We ran r2SCAN+rVV10 on a parallel bilayer of Bi2Te3 midway between AbCaB CaBcA and AbCaB AbCaB stacking (sites lettered from the bottom, anions in capitals) (remark: not checked against measurements) and found that its energy relative to AbCaB CaBcA stacking is 40.69 meV per unit cell and its van der Waals gap (distance between facing atomic planes) is 3.282 angstrom.